indium gallium aluminum arsenide (In<sub>2</sub>GaAl<sub>2</sub>As<sub>5</sub>) (space group R3m), (11-20) surface plane, 4.2 Å thick film; GGA-PBE; surface energy 0.42 J/m²
Pt<sub>2</sub>GeSi (space group Pmc2<sub>1</sub>), (0 1 0) surface plane, 12.2 Å thick film; GGA-PBE; E<sub>vac</sub> − E<sub>F</sub> 4.63 eV
(100) RuMoSr2O6 surface (space group I4/m, No. 87), film 8.4 angstroms in thickness; MACE-MPA-0 (machine-learned potential); surface energy 1.07 J/m²
YNbO4 (space group P21), (100) surface, 5.1 Å film; rSCAN (remark: doubtful: it includes the strain energy of another functional's geometry); surface energy 1.14 J/m²
α-SnSe (space group Pnma), two-dimensional (2D) nanosheet, 1-layer; rev-vdW-DF2; average distance from each atom to its closest neighbor 2.725 Å; vertical distance between the top and bottom atoms 2.805 Å; unit-cell edge length a 4.264 Å; b-axis length 4.367 Å
intermetallic NiFe, slab cut parallel to the (101) plane, film thickness ~10 Å, {111}-oriented with respect to the parent cubic axes, Ru in place of the outermost Fe; GGA-PBE; density of states N(E) averaged over approximately E<sub>F</sub> ± 0.2 eV 1.044 states/eV per atom; spin polarisation in the vicinity of the Fermi level -17.90 %; highest spin moment of any atom 2.749 μB
In<sub>2</sub>GaP<sub>2</sub>As (space group Imm2); HSE06@PBE; theoretical band-gap energy 0.98 eV
GaAlP2 (space group R3m), (11-20) surface, 3.9 Å film; HSE06@PBE; E<sub>vac</sub> − E<sub>CBM</sub> 3.46 eV
hafnium titanium carbide (HfTiC<sub>2</sub>) (space group P4/mmm), W<sub>Ti</sub>, 1 out of 8; WC; density of states N(E) averaged over approximately E<sub>F</sub> ± 0.4 eV 0.206 states/eV per atom
chalcopyrite CuGaSe<sub>2</sub> (space group I-42d), (1 1 0) surface plane, 10.0 Å thick film; PBEsol+U (remark: doubtful: it includes the strain energy of another functional's geometry); surface energy 0.43 J/m²
Pb<sub>2</sub>BrI<sub>3</sub> (space group P3m1), Br<sub>Pb</sub> (q = 0) (next to 3 Br and 3 I), calculated in a cell of 24 atoms; vdW-DF-cx (remark: doubtful: the moment doesn't fit the electron count, so bands are partly filled on this k-mesh); cell spin magnetic moment 0.809 μB; highest spin moment of any atom 0.185 μB
ReSTe (space group F-43m), (0 0 1) surface plane, 10.0 Å thick film; GGA-PBE (remark: doubtful: it includes the strain energy of another functional's geometry); surface energy 0.47 J/m²